Computed values

* β-Ga2O3 (C2/m) with Cl on 2.78% of the O sites (1.6×10²¹ cm⁻³), periodic array of neutral dopants, site beside 3 Ga (1 of them tetrahedral), at the undoped r2SCAN lattice, site symmetry m, no spin-orbit coupling: LAK on r2SCAN geometries (remark: not checked against measurements) E$_{F}$ relative to the CB edge 1.332 eV
* heavily Si-doped ZnO (P6₃mc) at a doping level of 8.8×10²⁰ cm⁻³ (2.08% of Zn replaced), neutral dopants in a periodic supercell, undoped r2SCAN lattice parameters, without SOC: TASK on r2SCAN geometries (remark: not checked against measurements) Fermi energy measured from the bottom of the conduction band for rigid filling of the undoped host bands with as many electrons 1.400 eV, rigid-band DOS at E$_{F}$ of the host at the same n-type carrier concentration 2.5e+21 per eV per cm³
* B-doped ZnO (P63mc, 6.25% of Zn sites substituted, 2.6×10²¹ cm⁻³), neutral dopants in a periodic supercell, undoped r2SCAN lattice parameters, without SOC: TASK on r2SCAN geometries (remark: not checked against measurements) Fermi energy measured from the bottom of the conduction band in the dopant-free host with as many added electrons and a uniform neutralizing background 1.741 eV
* Si (Fd-3m) with Te on 0.781% of the Si sites (3.9×10²⁰ cm⁻³), periodic array of neutral dopants, at the undoped r2SCAN lattice, no spin-orbit coupling: LAK on r2SCAN geometries (remark: not checked against measurements) Fermi energy measured from the bottom of the conduction band for rigid filling of the undoped host bands with as many electrons 0.233 eV, rigid-band DOS at E$_{F}$ of the host at the same n-type carrier concentration 6.1e+21 per eV per cm³
* InP (space group F-43m) doped with 6.1×10²⁰ cm⁻³ Te occupying 3.12% of the P sublattice, periodic doping, neutral charge state, lattice vectors held at pristine r2SCAN+rVV10 values, SOC off: LAK on r2SCAN geometries (remark: not checked against measurements; the sampled k-points may miss some valleys) E$_{F}$ relative to the CB edge 0.808 eV
* Cl-doped SnO$_{2}$ (P42/mnm, 1.04% of O sites substituted, 5.7×10²⁰ cm⁻³), neutral dopants in a periodic supercell, undoped r2SCAN lattice parameters, C$_{2v}$ site symmetry, without SOC: LAK on r2SCAN geometries (remark: not checked against measurements; another form is close in energy, and other methods may prefer it) E$_{F}$ relative to the CB edge 0.852 eV
* P63mc ZnO containing 2.6×10²¹ cm⁻³ of I_O substitutional defects (6.25% of O sites), neutral dopants in a periodic supercell, undoped r2SCAN lattice parameters, without SOC: LAK on r2SCAN geometries (remark: not checked against measurements; the Fermi level is uncertain) E$_{F}$ relative to the CB edge 1.581 eV
* heavily Ge-doped In$_{2}$O$_{3}$ (Ia-3) with 3.12% substitution on the In sublattice (9.5×10²⁰ cm⁻³), neutral dopants periodically arranged on sites of symmetry -3 with 6-fold oxygen coordination, undoped lattice constants from r2SCAN, SOC omitted: HSE06 on r2SCAN geometries (remark: not checked against measurements; another form is close in energy, and other methods may prefer it) Fermi energy measured from the bottom of the conduction band in the dopant-free host with as many added electrons and a uniform neutralizing background 1.230 eV
* Zr-substituted R3m InGaZnO$_{4}$ (Zn-site fraction 6.25%, dopant density 7.7×10²⁰ cm⁻³), gallium and zinc occupying different crystal layers, neutral dopant superlattice, r2SCAN cell parameters of the undoped host, SOC excluded: LAK on r2SCAN geometries (remark: not checked against measurements) Fermi energy measured from the bottom of the conduction band in the dopant-free host with as many added electrons and a uniform neutralizing background 1.390 eV
* InP (F-43m) with Se on 3.12% of the P sites (6.1×10²⁰ cm⁻³), periodic array of neutral dopants, at the undoped r2SCAN+rVV10 lattice, no spin-orbit coupling: r2SCAN meta-GGA (remark: not checked against measurements; the sampled k-points may miss some valleys) Fermi energy measured from the bottom of the conduction band in the dopant-free host with as many added electrons and a uniform neutralizing background 0.919 eV
* β-Ga2O3 (C2/m) with Br on 5.56% of the O sites (3.2×10²¹ cm⁻³), periodic array of neutral dopants, site beside 3 Ga (1 of them tetrahedral), at the undoped r2SCAN lattice, no spin-orbit coupling: HSE06 on r2SCAN geometries (remark: not checked against measurements; forms that distort the whole host were lower) E$_{F}$ relative to the CB edge 1.877 eV
* P63mc ZnO containing 2.6×10²¹ cm⁻³ of In_Zn substitutional defects (6.25% of Zn sites), neutral dopants in a periodic supercell, undoped r2SCAN lattice parameters, without SOC: LAK on r2SCAN geometries (remark: not checked against measurements; the Fermi level is uncertain) E$_{F}$ relative to the CB edge 1.672 eV
* P-doped Si$_{3}$Ge (P-4m2, 1.56% of Ge sites substituted, 1.9×10²⁰ cm⁻³), periodically doped ordered alloy, neutral impurities, r2SCAN cell parameters from before doping, excluding SOC: LAK on r2SCAN geometries (remark: not checked against measurements; the sampled k-points may miss some valleys) Fermi energy measured from the bottom of the conduction band in the dopant-free host with as many added electrons and a uniform neutralizing background 0.200 eV
* H-substituted β-Ga$_{2}$O$_{3}$ (C2/m, H on O sites, H/(H+O) = 2.78 at.%, 1.6×10²¹ cm⁻³), ordered neutral dopants, 3 Ga neighbors (1 tetrahedral), undoped-host lattice (r2SCAN), site sym. m, w/o SOC: HSE06 on r2SCAN geometries (remark: not checked against measurements; another form is close in energy, and other methods may prefer it; the Fermi level is uncertain) E$_{F}$ relative to the CB edge 1.114 eV
* C2/m β-Ga$_{2}$O$_{3}$ with 1.67% F substitution on the O sublattice (9.5×10²⁰ dopants/cm³), ordered neutral dopants, 3 Ga neighbors (1 tetrahedral), undoped-host lattice (r2SCAN), site sym. m, w/o SOC: HSE06 on r2SCAN geometries (remark: not checked against measurements; another form is close in energy, and other methods may prefer it) Fermi energy measured from the bottom of the conduction band in the dopant-free host with as many added electrons and a uniform neutralizing background 1.071 eV
* zinc-blende SiC (3C, F-43m) with 6.25% N substitution on the C sublattice (3.0×10²¹ dopants/cm³), neutral dopants in a periodic supercell, undoped r2SCAN lattice parameters, without SOC: HSE06 on r2SCAN geometries (remark: not checked against measurements) Fermi energy measured from the bottom of the conduction band for rigid filling of the undoped host bands with as many electrons 0.983 eV, rigid-band DOS at E$_{F}$ of the host at the same n-type carrier concentration 5.4e+21 per eV per cm³
* germanium (space group Fd-3m) substitutionally doped with phosphorus to 2.0×10²⁰ atoms/cm³ (0.463 atomic percent), non-SOC calculation, ordered array of neutral impurities, host at its undoped r2SCAN lattice constants, conduction band edge defined at L: LAK on r2SCAN geometries (remark: not checked against measurements) Fermi energy measured from the bottom of the conduction band for rigid filling of the undoped host bands with as many electrons 0.194 eV, rigid-band DOS at E$_{F}$ of the host at the same n-type carrier concentration 1.6e+21 per eV per cm³
* heavily Zr-doped ZnO (P6₃mc) at a doping level of 8.8×10²⁰ cm⁻³ (2.08% of Zn replaced), neutral dopants in a periodic supercell, undoped r2SCAN lattice parameters, without SOC: r2SCAN meta-GGA (remark: not checked against measurements) E$_{F}$ relative to the CB edge 1.441 eV
* heavily N-doped 4H-SiC (P6_3mc) with 2.78% substitution on the C sublattice (1.3×10²¹ cm⁻³), ordered array of neutral impurities on hexagonal (h) sites, 4 nearest-neighbor Si, pure host's r2SCAN lattice, local symmetry 3m, spin-orbit coupling neglected: TASK on r2SCAN geometries (remark: not checked against measurements; another form is close in energy, and other methods may prefer it) Fermi energy measured from the bottom of the conduction band for rigid filling of the undoped host bands with as many electrons 0.431 eV, rigid-band DOS at E$_{F}$ of the host at the same n-type carrier concentration 7.2e+21 per eV per cm³
* Ge-substituted β-Ga$_{2}$O$_{3}$ (C2/m, Ge on Ga sites, Ge/(Ge+Ga) = 8.33 at.%, 3.2×10²¹ cm⁻³), periodically repeated neutral dopants, site with 4 O neighbors and point symmetry m, r2SCAN lattice constants of the pristine host, no SOC: r2SCAN meta-GGA (remark: not checked against measurements; another form is close in energy, and other methods may prefer it) Fermi energy measured from the bottom of the conduction band for rigid filling of the undoped host bands with as many electrons 1.895 eV, rigid-band DOS at E$_{F}$ of the host at the same n-type carrier concentration 3.6e+21 per eV per cm³
* P42/mnm SnO$_{2}$ with [Nb_Sn] = 1.7×10²¹ cm⁻³ (6.25% of Sn sites), neutral dopants in a periodic supercell, undoped r2SCAN lattice parameters, without SOC: r2SCAN meta-GGA (remark: not checked against measurements; dopant states pin the Fermi level, so the carrier count is an estimate) Fermi energy measured from the bottom of the conduction band for rigid filling of the undoped host bands with as many electrons 0.658 eV, rigid-band DOS at E$_{F}$ of the host at the same n-type carrier concentration 8.8e+20 per eV per cm³
* Al-substituted InGaZnO$_{4}$ (R3m, 25% of the Zn sublattice, 3.1×10²¹ cm⁻³), gallium and zinc occupying different crystal layers, neutral dopant superlattice, r2SCAN cell parameters of the undoped host, SOC excluded: LAK on r2SCAN geometries (remark: not checked against measurements) Fermi energy measured from the bottom of the conduction band for rigid filling of the undoped host bands with as many electrons 1.952 eV, rigid-band DOS at E$_{F}$ of the host at the same n-type carrier concentration 3.4e+21 per eV per cm³
* C2/m β-Ga$_{2}$O$_{3}$ with 2.5% Ti substitution on the Ga sublattice (9.5×10²⁰ dopants/cm³), charge-neutral periodic doping, site bonded to 6 oxygen atoms, cell fixed to the undoped r2SCAN lattice, no spin-orbit interaction: r2SCAN meta-GGA (remark: not checked against measurements; dopant states pin the Fermi level, so the carrier count is an estimate) E$_{F}$ relative to the CB edge 0.331 eV
* P63mc ZnO containing 2.6×10²¹ cm⁻³ of Al_Zn substitutional defects (6.25% of Zn sites), neutral dopants in a periodic supercell, undoped r2SCAN lattice parameters, without SOC: HSE06 on r2SCAN geometries (remark: not checked against measurements) E$_{F}$ relative to the CB edge 1.807 eV